Simulation summary

With DD-r2SCAN, we obtain for a copper substitutional on titanium in tetragonal STO (total magnetic moment 1 μB for q = 0 and 2 μB for q = -1, metastable configuration at q = 0) (remark: may be a broken-symmetry spin state; the carrier changes its orbital on the way; depends on the cell's size; may include a distortion of the host itself; from an extrapolated curve; such barriers missed their lab check, and real ones can be far lower) an electron capture barrier Eb (classical, CCD, initial charge state q = 0) of 1.09 eV and a classical barrier to hole trapping by the defect in charge state -1, from configuration-coordinate curves of 0.08 eV.
With r2SCAN on HSE06 geometries, we obtain for a mercury substitutional on silicon in 4H-silicon carbide (P6_3mc, hexagonal) (4H polytype, charge +1, spin 3/2, on the hexagonal site of Si, about C3v symmetry, nucleus: Si with 4 C at 1.86 to 1.89 Å, 1.86 Å from the atom with the most spin, mean of 6 alike) (remark: the isotropic part lacks core polarization) an isotropic ²⁹Si hyperfine parameter A_iso of 6.51 MHz and a ²⁹Si dipolar hyperfine coupling T (A∥ = a_iso + 2T) of -0.36 MHz.